First-principles data

| Compound | Symmetry | Case | Method | Quadrupolar coupling constant χ of oxygen-17 [MHz] | net spin within the atom's Voronoi cell [electrons] |
|---|---|---|---|---|---|
| monoclinic HfO2 | P21/c | Lu on Hf's site next to interstitial Cu, charge +1, spin 1/2, about C1 symmetry, nucleus: O with 1 Cu at 1.91 Å and 3 Hf at 2.13 to 2.19 Å, 1.91 Å from the atom with the most spin | r2SCAN on HSE06 geometries | -3.43 | 0.105 |